{"formula": "Al1 Ba1 Ge1 Zn2", "sg": "I4mm", "xc": "r2SCAN", "ΔE_f [eV/atom]": -0.37}
{"formula": "silver tetraiodozincate", "sg": "I-4", "xc": "PBEsol", "ΔE_f [eV/atom]": -0.54}
{"formula": "Be1 Hg2 Mg1 S4", "sg": "I-42m", "xc": "r2SCAN", "ΔE_f [eV/atom]": -0.80}
{"formula": "HfZrTi2Ta4Ge4", "sg": "Amm2", "xc": "GAM", "ΔE_f [eV/atom]": -0.43}
{"formula": "InBiTe2", "sg": "R3m", "xc": "RPA@r2SCAN", "ΔE_f [eV/atom]": -0.23}
{"formula": "Ag2SI4", "sg": "I4/m", "xc": "PBEsol", "ΔE_f [eV/atom]": -0.20}
{"formula": "Pd1 Ta2", "sg": "P4/nmm", "xc": "r2SCAN+D3(BJ)", "ΔE_f [eV/atom]": -0.27}
{"formula": "Al4 Ni1 Si1", "sg": "P4/mmm", "xc": "r2SCAN", "ΔE_f [eV/atom]": -0.25}
{"formula": "C1 Ge1 Pb2", "sg": "I-42d", "xc": "r2SCAN", "ΔE_f [eV/atom]": 0.87}
{"formula": "Br1 F4 Na5", "sg": "I4/m", "xc": "HSE06", "ΔE_f [eV/atom]": -2.49}
{"formula": "O5 S1 Sb1 Sc1 Zn2", "sg": "P1", "xc": "MACE-MPA-0 (machine-learned potential)", "ΔE_f [eV/atom]": -1.82}
{"formula": "Ge3 Pd3 Ta1 Ti2", "sg": "Amm2", "xc": "r2SCAN", "ΔE_f [eV/atom]": -0.60}